Simulation summary

* Mo4Nb2N3 (C2/m): DFT (PBEsol) computed electronic band gap 0.00 eV
* ScIn2AlO6 (Cm), +2% biaxial strain in the (010) plane: r²SCAN+D3(BJ) computed electronic band gap 2.87 eV
* Sr2HfPbO6 (Pmm2): PBE0 computed electronic band gap 2.70 eV
* HfPtSe4 (P2/m): LDA+SOC computed electronic band gap 0.00 eV
* TiSiO4 (P2): r2SCAN meta-GGA computed electronic band gap 4.48 eV
* Mg2InAlO5 (P63/mmc): DFT (PBEsol) computed electronic band gap 2.56 eV
* Ga4PN3 (P-43m), at a pressure of 15 GPa: DFT-LDA computed electronic band gap 0.00 eV
* ordered GaSe0.5S0.5 (P-6m2): HSE06 hybrid DFT computed electronic band gap 1.97 eV